Calculated properties

[r²SCAN] amorphous In-Zn oxide (In:Zn = 5:1), O atom (bonded to 4 In; 3.52 Å from the defect) at interstitial H (charge -1; as a hydroxyl; nearest metals Zn at 2.4 Å, In at 2.6 Å, In at 2.6 Å, In at 2.7 Å and In at 2.9 Å) (remark: not checked against measurements; a learned potential made the glass; metals trap two of the electrons, and in HSE06 such forms are almost never as stable as charge +1; includes a lasting rearrangement of the glass; without the cell's charged background, about 0.2 eV higher per unit of positive charge; with the core hole its sign may differ): initial-state O 1s core-level binding energy shift relative to the O average in the defect-free film = -0.21 eV, initial-state contribution to the O 1s binding energy shift, referenced to the same atom with no defect present = -0.06 eV
[PBE0-D3(BJ)/SMD//B3LYP-D4 with no outer waters and a literature proton hydration energy] the aqueous equilibrium [As(C4H3O6)(OH)3]⁻ ⇌ [As(C4H2O6)(OH)3]²⁻ + H⁺, ligand, in any protonation state: L-tartrate (remark: the same calculation in ωB97M-V/SMD missed its lab check; the method's mean absolute error on like measurements is 4.1 log units): pKa (25 °C) = 6.7
[DD-PBE0 on r²SCAN+rVV10 geometries] rock-salt MgO with 2 Al for Mg and 1 Mg vacancy in 16 formula units, lowest arrangement found, stress-free, space group I4/mmm (remark: not checked against measurements): computed energy band gap = 8.22 eV
[r²SCAN+rVV10] adsorbate-free Ru(0001), band of the umbrella of CH3 bonded to C (2 modes per cell) at the reacting site after the step AlMe2(OiPr) → AlMe(OiPr)* + Me*, 1.0 nm² cell (remark: such values missed their lab check in r2SCAN+rVV10; the product may have lower forms): harmonic frequency ω of the band's lowest-frequency mode = 1373 cm-1, upper end of the band's harmonic frequency range = 1391 cm-1
[r²SCAN-D4/SMD//B3LYP-D4 with no outer waters] aqueous conversion of [Mg(C6H4O2)(OH)(H2O)2]⁻ (trigonal bipyramidal, singlet, ligand bound by 2 phenolic O) to [Mg(C6H4O2)(OH)(H2O)4]⁻ (octahedral, singlet, ligand bound by 1 phenolic O), balanced by liquid water; ligand, in any protonation state: catecholate (remark: not checked against measurements): standard ΔG at 25 °C = 18.3 kJ mol⁻¹
[PBEsol] CaF2 in Fm-3m, Ti migration by the vacancy mechanism, path: the lowest for long-range travel, on Ca's site, paired with a vacancy of Ca, charge 0 (remark: a rival form or path lies close; not checked against measurements): lowest principal value of the migration dipole tensor, P_saddle − ⟨P_ground⟩ with the ground state averaged over its orientations (positive when it dilates the lattice) = -3.2 eV, intermediate principal component of the activation elastic dipole, saddle point minus orientation-averaged ground state (positive if it expands the crystal) = 4.4 eV, ΔP_max, largest principal elastic dipole of the transition state after subtracting the orientation-averaged ground-state dipole (positive for dilatation of the crystal) = 11.5 eV
[r²SCAN] oxygen vacancy (V_O) close to the interface between amorphous HfO2 and amorphous SiO2 (model 2), 1.2 Å into the amorphous SiO2 from interface 1, total charge 0, reaction: Si-Si + HF → Si-F + H-Si (remark: one path at one site in one model; an end point may not be fully relaxed; may include a change elsewhere in the stack; the reactants have a lower arrangement; not checked against measurements): E_a,fwd = 1.57 eV
[HSE06+rVV10 on r²SCAN+rVV10 geometries] Cd/GaS monolayer with one upper-face S monovacancy (one Cd atom, no substrate), where it lands from above, in a periodic sheet of 63 atoms: E_HOMO − E_vac (atom side) = -5.79 eV, E_LUMO − E_vac (atom side) = -3.88 eV
[harmonic transition-state theory on optB88-vdW//rev-vdW-DF2] surface reaction Al(CH3)I* → AlI* + CH3* over Al-terminated D0_23-ZrAl3(110) (remark: the same calculation in rev-vdW-DF2 missed its lab check on barriers): log10 of the forward rate constant in s⁻¹ at 200 °C = 7.9, log10 of the forward rate constant in s⁻¹ at 300 °C = 8.7, log10 of the forward rate constant in s⁻¹ at 400 °C = 9.2, log10 of the backward rate constant in site⁻¹ s⁻¹ at 300 °C and unit coverages = 11.7
[r²SCAN] baddeleyite-type HfO2, pair made of an In substitutional on Hf and an In substitutional on Hf, in its lowest form at each charge (remark: the pair may not be bound; its two charges lie on unlike sites or axes; not checked against measurements): ε(0/2−) − E_v = 0.44 eV, d(E_T − E_V)/dp, 0/-2 level = 8 meV/GPa, pressure coefficient of the depth of the (0/-2) charge transition level below the conduction band edge = -2 meV/GPa
[LC-ωPBE-D3(BJ)/SMD//B3LYP-D4] acid hydrolysis of the Si-C bond of Si(OH)3-CF3 by H3O⁺ in water (cluster model of an as-deposited or plasma-treated low-k film), 3 further explicit waters, etchant at 1 mol/L, associative path (remark: this method missed its lab check; probably too high, as the hydronium must stay beside the bond): Δ‡G at 25 °C (greatest increase from the reactants or any preceding local minimum) = 160.3 kJ mol⁻¹, log10 of the pseudo-first-order Eyring rate constant per bond in s⁻¹ at 25 °C and 1 mol/L etchant = -15.3
[rev-vdW-DF2//r²SCAN+rVV10] initially bare Ag(100), after adsorbing 12.0 O per nm², 1.33 nm² cell (remark: a rebuilt layer, which a real surface needn't reach; r2SCAN+rVV10 missed its lab check on level shifts): work function = 4.89 eV, modification-induced work function change, ΔΦ = 0.36 eV
[r²SCAN] a-InZnO (In:Zn = 1:2), O atom (bonded to 1 In and 3 Zn; 3.75 Å from the defect) at an O vacancy (charge +2; the missing O was bonded to 1 In and 3 Zn; nearest metals Zn at 2.5 Å, In at 2.8 Å, Zn at 2.9 Å, Zn at 3.0 Å and Zn at 3.1 Å) (remark: such values missed their lab check; a learned potential made the glass): ¹⁷O quadrupolar coupling constant C_Q = -1.99 MHz, quadrupolar asymmetry = 0.33
[r²SCAN-D4/SMD//B3LYP-D4] the aqueous cleavage of the Sc-O bond of Sc(OH)2(H2O)-OSc(OH)2(H2O) (a cluster model of Sc2O3) by H2O2 (keeping its O-O bond), 3 further explicit waters, etchant at 1 mol/L, a path on which the metal first binds the new group (remark: this method missed its lab check; the change with temperature is unreliable; the metal has fewer neighbors than in many solids, so may react far more easily than its film; the metal may hold too few waters; ωB97M-V's barriers on metals are below measured ones; forms with a further bridge, which can be much lower, were left out): log10 of the pseudo-first-order Eyring rate constant per bond in s⁻¹ at 80 °C and 1 mol/L etchant = 6.0
[RPBE on rescaled r²SCAN geometries] cubic ZrN in Fm-3m, No. 225, freestanding (110) thin film (t = 1.13 nm), 7 atomic layers (remark: not checked against measurements): excess energy with respect to bulk at 0 K = 0.315 eV per atom, excess energy normalized by the nominal surface area at 0 K = 2.35 J m-2
[optB86b-vdW] bilayer of α-In2Se3-type In2S3 (fourfold side up) on α-In2Se3-type In2S3 (fourfold side down) in AbBcA AcBbA stacking, at -2% biaxial strain, sites lettered from the bottom, anions in capitals (remark: not checked against measurements; a layer's own planes slip at some shifts, so it may keep its form only by symmetry): relative stacking energy (AbBcA BaCcB set to zero) = 89.82 meV per unit cell, van der Waals gap (distance between facing atomic planes) = 3.647 Å
[HSE06] zinc-blende ZnSe, Ge substitutional on Zn, in its lowest form at each charge (remark: not checked against measurements): relaxation volume in charge state +2 with the Fermi level at the valence band maximum = 11.7 Å^3, relaxation volume in charge state +2 with the Fermi level at the conduction band minimum = 34.8 Å^3, linear strain dependence of the formation energy under in-plane biaxial tension on (001), defect charge +2, Fermi level pinned at the valence band edge = -39 meV/%, first derivative of the defect formation energy with respect to tensile strain, [110] uniaxial stress, q = +2, Fermi level pinned at the top of the valence band = -19 meV/%
[DD-PBE0 on HSE06 geometries] monoclinic Ga2O3, pair made of a Fe substitutional on Ga and an In substitutional on Ga, charge +1, spin 2, on the Ga site with 6 O at a mean 2.00 Å and the Ga site with 6 O at a mean 2.00 Å, about C1 symmetry, nucleus: Ga with 6 O at 1.91 to 2.13 Å, 3.03 Å from the atom with the most spin (remark: the ground state is unsure; the isotropic part lacks core polarization): ⁶⁹Ga isotropic hyperfine coupling = 10.9 MHz, Ga-69 dipolar hyperfine constant A_dip (A∥ = A_iso + 2A_dip) = 1.01 MHz
[r²SCAN on r²SCAN+rVV10 geometries] amorphous Y2Si2O7 network, reaction Y-O + NH3 → Y-NH2 + H-O of one molecule with one Y-O bond, at one 2.26 Å bond picked for a low transition state and for a low product, with the attacked Y bonded to 8 O, and the leaving O to 1 Si and 2 Y at angles of 98° and 141° to the bond (remark: the same calculation in r2SCAN+rVV10 missed its lab check on reaction energies; a learned potential made the glass; other bonds change too; the search is unsure in glasses with a metal; the attacked bond doesn't fully break): energy of the product minus that of the free molecule plus the empty glass = -0.30 eV
[r²SCAN] H-decorated O vacancy near the interface of amorphous SiO2 on amorphous InGaZnO4 (interface model 2), 6.6 Å into the amorphous InGaZnO4 from interface 1 (remark: one site in one model; the defect moves or rebonds away from this site; a lower structure may be missing; the passivant doesn't stay bonded at the defect; an unsure charge correction; its depth differs with its charge; not checked against measurements): passivation energy with respect to molecular H2 for E_F at midgap of amorphous InGaZnO4 (exothermic < 0) = -1.24 eV
[binary-encounter-Bethe (BEB) theory on G0W0 levels//ωB97X-D3(BJ)] gaseous SiFI3, name: fluorotriiodosilane (remark: this method missed its lab check): maximum total ionisation cross section by electron impact = 19.5 Å²
[transition-state theory on CCSD(T)//PBE0-D3(BJ)] gas-phase reaction RuCl3 + SiH4 → RuHCl2 + SiH3Cl (remark: not checked against measurements; the program warned about an electronic state; the reactants first form a complex; oxidative addition wasn't searched): base-10 logarithm of the per-molecule reaction rate in s⁻¹ at 200 °C and p(co-reactant) = 100 Pa = 5.1, base-10 logarithm of the per-molecule reaction rate in s⁻¹ at 300 °C and p(co-reactant) = 100 Pa = 4.7, base-10 logarithm of the per-molecule reaction rate in s⁻¹ at 400 °C and p(co-reactant) = 100 Pa = 4.4
[harmonic transition-state theory on r²SCAN+rVV10//rev-vdW-DF2] the reaction SiBrI* → SiI* + Br* on Sc/Si-terminated ScSi(010) (axes c < a < b) (remark: the same calculation in rev-vdW-DF2 missed its lab check on barriers; no saddle was found on the path; further bonds break past the saddle): log10 of the forward rate constant in s⁻¹ at 200 °C = 11.1, log10 of the forward rate constant in s⁻¹ at 300 °C = 11.5, log10 of the forward rate constant in s⁻¹ at 400 °C = 11.8, log10 of the backward rate constant in site⁻¹ s⁻¹ at 300 °C and unit coverages = -4.3
[transition-state theory with Eckart tunneling on r²SCAN-D4//ωB97X-D3(BJ)] protonolysis reaction ZrF3I(g) + HI(g) → ZrF2I2(g) + HF(g) (remark: the same calculation in ωB97M-V missed its lab check on rates): decadic logarithm of the reaction rate constant in cm³ per molecule per second at 100 °C in the high-pressure limit = -16.8, decadic logarithm of the reaction rate constant in cm³ per molecule per second at 200 °C in the high-pressure limit = -16.0, decadic logarithm of the reaction rate constant in cm³ per molecule per second at 300 °C in the high-pressure limit = -15.5, decadic logarithm of the reaction rate constant in cm³ per molecule per second at 400 °C in the high-pressure limit = -15.1
[optB88-vdW//rev-vdW-DF2] the reaction CHCHCHCCHCH* + O* → CHCHCCHCHC* + OH* on Rh(100) (remark: not checked against measurements): surface reaction energy ΔE, each adsorbate in its own cell = -0.11 eV
[harmonic transition-state theory on optB88-vdW//rev-vdW-DF2] HCOOH* → HCO* + OH* on C6H6-precovered Mo(321) (1.2 C6H6/nm²), 1.67 nm² cell (remark: the same calculation in rev-vdW-DF2 missed its lab check on clean surfaces' barriers): log10 of the forward rate constant in s⁻¹ at 200 °C = 11.3, log10 of the forward rate constant in s⁻¹ at 300 °C = 11.6, log10 of the forward rate constant in s⁻¹ at 400 °C = 11.8, log10 of the backward rate constant in site⁻¹ s⁻¹ at 300 °C and unit coverages = -4.1
[rev-vdW-DF2] adsorbed SiHI2 on the Ni-terminated δ-phase Ni2Si(100) slab (lattice parameters b < a < c) with a preadsorbed PF3 coverage of 2.9 nm⁻², 1.05 nm² cell (remark: the layer rearranges into a higher form than its reference, and a lower one may exist): shortest I-Ni distance (adsorbate I, surface Ni) = 2.55 Å, shortest Si-Ni distance (adsorbate Si, surface Ni) = 2.23 Å, longest intra-adsorbate I-Si bond length = 2.71 Å, internal Si-H bond length of the adsorbate = 1.50 Å
[rev-vdW-DF2//r²SCAN+rVV10] clean InP(110) with adsorbed CF4, coverage 0.68 per nm², intact (remark: the same calculation in r2SCAN+rVV10 missed its lab check): binding energy to the surface (negative if bound) = -0.16 eV
[LC-ωPBE-D3(BJ)/SMD//B3LYP-D4] Si–Br bond-breaking reaction in water between HF and the SiH2(SiH3)–Br cluster model of halogen-etched Si, 3 further explicit waters, etchant at 1 mol/L, associative path (remark: this method missed its lab check; rough, as its top isn't a saddle): Δ‡G at 25 °C (greatest increase from the reactants or any preceding local minimum) = 31.9 kJ mol⁻¹, log10 of the pseudo-first-order Eyring rate constant per bond in s⁻¹ at 25 °C and 1 mol/L etchant = 7.2
[rev-vdW-DF2//r²SCAN+rVV10] GaN(10-10), with one NH2 on each top Ga and one H on each top N, after replacing 1.0 NH2 per nm² by F, reaction NH2(surface) + HF(g) → F(surface) + NH3(g), 0.99 nm² cell (remark: not checked against measurements): mean ΔE_rxn from zero up to this coverage = -0.91 eV
[TASK on r²SCAN geometries] P63mc 4H-SiC with 6.25% O occupancy of the C sublattice (3.0×10²¹ cm⁻³), periodic array of neutral dopants, site beside 4 Si (hexagonal), at the undoped r2SCAN lattice, site symmetry m, no spin-orbit coupling (remark: not checked against measurements; the structure may be peculiar to so small a cell; another form is close in energy, and other methods may prefer it; the conduction band edge is ill-defined): ΔE of the lowest split CBM level (doped minus undoped) = -2.801 eV, spectral weight of the lowest sublevel of the split CBM = 9 %, energy of the second-lowest split conduction-band-edge level in the doped crystal relative to the undoped edge = -0.164 eV, spectral weight of the second-lowest sublevel of the split CBM = 19 %, doping-induced shift of the third-lowest sublevel of the split conduction band edge = 0.134 eV, share of spectral weight in the third-lowest sublevel of the split CBM = 47 %
[r²SCAN-D4/SMD//B3LYP-D4] H3PO4-assisted hydrolysis of the Si–N bond in the silicon nitride cluster model Si(OH)3-NH2 in aqueous solution, 3 further explicit waters, etchant at 1 mol/L, associative path (remark: this method missed its lab check; the change with temperature is unreliable; another of the molecules may react from a side branch more easily; ωB97M-V's Si-N barriers are far below those from measured etch rates): log10 of the pseudo-first-order Eyring rate constant per bond in s⁻¹ at 80 °C and 1 mol/L etchant = 7.5, log10 of the pseudo-first-order Eyring rate constant per bond in s⁻¹ at 160 °C and 1 mol/L etchant = 8.1